Simulation summary

Compound & Symmetry & Case & Functional & Result & lab value \\
\hline
SnCuO$_2$ & #99 & - & r2SCAN+rVV10 & mass density 5.628 g/cm³; mean nearest-neighbour distance 2.004 Å; a 3.788 Å; length of lattice vector c 4.407 Å; mean distance d$_{avg}$ of the 4 nearest atoms from the Cu site 1.928 Å & - \\
InGa3N4 & P3m1 & -2.4% uniaxial strain along [0001], other dimensions held & DFT-PBE & electron effective mass 0.11 mₑ & - \\
hexagonal-diamond Ge & - & - & GFN1-xTB (tight binding) & bulk modulus B$_0$ 70 GPa & Ge (Fd-3m): bulk modulus = 77.2 GPa \\
GdCo$_2$Ge$_2$ & I4/mmm & - & PET-OMat-S (machine-learned potential) & V/N 16.2 Å^3/atom & - \\